At the hybrid DFT (HSE06) level, Ba$_{3}$SiGe$_{2}$O$_{9}$ (R-3m) shows a volume per atom of 12.7 A^3/atom.
According to DFT (r2SCAN), InSr$_{2}$As$_{2}$ (Cc) has a density of states N(E) averaged over approximately E$_{F}$ ± 0.4 eV of 0.238 states/eV per atom.
According to DFT (PBEsol), the point defect $\mathrm{Ag_{Cu}}$ (11-fold site) in Cu$_{4}$Sc$_{2}$YMg (R-3m) (1 out of 16) has a density of states N(E) averaged over approximately E$_{F}$ ± 0.4 eV of 0.672 states/eV per atom.
At the DFT (PBEsol) level, Mn$_{3}$Ge$_{2}$ (R-3m) shows an elastic constant C$_{13}$ of 92.21 GPa, an elastic constant C$_{33}$ of 305.9 GPa, an elastic constant C$_{44}$ of 70.68 GPa, a largest on-site spin moment of 1.060 μ_B, a VRH Poisson's ratio of 0.323 and a speed of sound (longitudinal, polycrystalline) of 5.885 km s⁻¹.
According to MS2, BaBr$_{2}$ (P31m) has a computed largest gap near E$_{F}$ of 4.336 eV and a computed HOMO-LUMO gap of 4.336 eV.
At the PET-OMat-S (machine-learned potential) level, the neutral point defect $\mathrm{V_{Hg}}$ (next to 1 S and 3 Se) in ordered HgS$_{0.5}$Se$_{0.5}$ (P3m1) (36 atoms per supercell, pure elements as reference) shows a ΔE$_{f}$ of 1.74 eV.
According to hybrid DFT (HSE06), the point defect $\mathrm{Zn_{Al}}$ (next to 8 Al and 4 Rh) in Al$_{5}$Rh$_{2}$ (P6$_{3}$/mmc) (1 out of 20) has a density of states N(E) averaged over approximately E$_{F}$ ± 0.4 eV of 0.188 states/eV per atom.
According to DFT (PBEsol), Au$_{2}$MgCa(1 1 0) (P4/mmm) (7.2 Å thick) has a γ$_{surf}$ of 0.79 J/m².
According to MACE-MPA-0 (machine-learned potential), the neutral point defect $\mathrm{Ni_{i}}$ in NiY$_{8}$ (P-62m) (in the nickel-rich limit, using a cell of 27 atoms) has a ΔE$_{f}$ of -0.55 eV.
At the DFT (r2SCAN) level, the point defect $\mathrm{Se_{Fe}}$ (site 1 of 2) in 6H-FeBaO$_{3}$ (P6$_{3}$/mmc) (1 out of 6) shows a density of states N(E) averaged over approximately E$_{F}$ ± 0.4 eV of 0.128 states/eV per atom, a DOS spin polarization near E$_{F}$ of 1.79 %, a cell spin magnetic moment of 20 μ_B and a largest on-site spin moment of 3.831 μ_B.
According to PBEsol+DMFT, the neutral point defect $\mathrm{v_{S}}$ (site 1 of 2) in VS$_{2}$N$_{3}$Br$_{2}$ (P-1) (simulation box of 32 atoms) has a largest local d moment surviving at long times in the paramagnet of 2.056 μ_B and a maximum equal-time d-shell moment of 2.464 μ_B.
At the TM level, ordered Mg$_{0.4}$Cd$_{0.2}$Zn$_{0.4}$Te(1 0 0) (I-4m2) (8.9 Å thick) shows an E$_{vac}$ − E$_{CBM}$ of 3.45 eV.